Q: What does the study of adsorption in HSE06 (starting from r²SCAN's structures) give for hexagonal Cu₄Ge₂Zr₃(112̄0) surface (P6̄2m)?
A: The adsorption energy E_ads of H at the HSE06 level is -1.10 eV, the energy of adsorption of OH from the Heyd–Scuseria–Ernzerhof (HSE06) functional is -2.293 eV and the HSE06 adsorption energy of H relative to that of OH is 1.20 eV.

Q: What does the study of adsorption in HSE06 (starting from r²SCAN's structures) give for niobium gallium carbide MAX phase(101̄0) surface (P6₃/mmc)?
A: The adsorption energy E_ads of H at the HSE06 level is -0.39 eV.

Q: What does the study of adsorption in HSE06 (starting from r²SCAN's structures) give for wurtzite magnesium selenide(101̄0) surface (P6₃mc)?
A: The adsorption energy E_ads of H at the HSE06 level is 1.86 eV.

Q: What does the study of adsorption in HSE06 (starting from r²SCAN's structures) give for cubic Na₂NiSr₆(111) surface (Fm3̄m)?
A: The adsorption energy E_ads of H at the HSE06 level is -0.74 eV, the energy of adsorption of CO from the Heyd–Scuseria–Ernzerhof (HSE06) functional is -1.175 eV and the HSE06 adsorption energy of H relative to that of CO is 0.44 eV.

Q: What does the study of adsorption in HSE06 (starting from r²SCAN's structures) give for the (0001) surface of Sc4N3 (R-3m)?
A: The adsorption energy E_ads of H at the HSE06 level is -1.661 eV, the energy of adsorption of CO from the Heyd–Scuseria–Ernzerhof (HSE06) functional is -2.97 eV and the HSE06 adsorption energy of H relative to that of CO is 1.31 eV.

Task: estimate the the study of adsorption in HSE06 (starting from r²SCAN+rVV10's structures) result for the (102) surface of BaAg6Sn2 (P4/mmm).
Answer: adsorption energy E_ads of H at the HSE06 level 0.05 eV

Task: estimate the the study of adsorption in HSE06 (starting from r²SCAN's structures) result for tetragonal BCoSm(001) surface (P4/nmm).
Answer: adsorption energy E_ads of H at the HSE06 level -0.69 eV, adsorption energy E_ads of N at the HSE06 level -2.29 eV and hydrogen adsorption energy minus nitrogen adsorption energy with the HSE06 hybrid functional 1.59 eV

Task: estimate the the study of adsorption in HSE06 (starting from r²SCAN+rVV10's structures) result for hexagonal cadmium monosulfide(112̄0) surface (remark: at this coverage).
Answer: adsorption energy E_ads of H at the HSE06 level 1.45 eV

Task: estimate the the study of adsorption in HSE06 (starting from r²SCAN's structures) result for tetragonal Ag₃Ti(001) surface (P4/nmm) (remark: on one of two sides that nearly tie).
Answer: adsorption energy E_ads of H at the HSE06 level 0.20 eV

Task: estimate the the study of adsorption in HSE06 (starting from r²SCAN's structures) result for the (510) surface of Dy13Tl2 (C2/m).
Answer: adsorption energy E_ads of H at the HSE06 level -1.21 eV

Q: What does the study of adsorption in HSE06 (starting from r²SCAN's structures) give for tetragonal Cd₅OS₄(210) surface (I4̄) (slab: large) (remark: at this coverage)?
A: The adsorption energy E_ads of H at the HSE06 level is -0.02 eV.

Q: What does the study of adsorption in HSE06 (starting from r²SCAN+rVV10's structures) give for the (10-12) surface of BaSn3O4 (P-62c)?
A: The adsorption energy E_ads of H at the HSE06 level is -0.03 eV.

Q: What does the study of adsorption in HSE06 (starting from r²SCAN's structures) give for the (111) surface of La2PdCu3 (Fmmm)?
A: The adsorption energy E_ads of H at the HSE06 level is -0.729 eV, the energy of adsorption of CO from the Heyd–Scuseria–Ernzerhof (HSE06) functional is -1.06 eV and the HSE06 adsorption energy of H relative to that of CO is 0.33 eV.

Q: What does the study of adsorption in HSE06 (starting from r²SCAN's structures) give for tetragonal GaNbRh₂(112) surface (I4/mmm)?
A: The adsorption energy E_ads of H at the HSE06 level is -0.66 eV, the adsorption energy E_ads of S at the HSE06 level is -1.892 eV and the hydrogen adsorption energy minus sulfur adsorption energy with the HSE06 hybrid functional is 1.23 eV.

Q: What does the study of adsorption in HSE06 (starting from r²SCAN+rVV10's structures) give for monoclinic SSe₂Zr(001) surface (P2₁/m)?
A: The adsorption energy E_ads of H at the HSE06 level is 0.82 eV.

Q: What does the study of adsorption in HSE06 (starting from r²SCAN's structures) give for monoclinic calcium monoaluminate(010) surface (P2₁/m) (slab: large) (remark: at this coverage)?
A: The adsorption energy E_ads of H at the HSE06 level is 1.71 eV.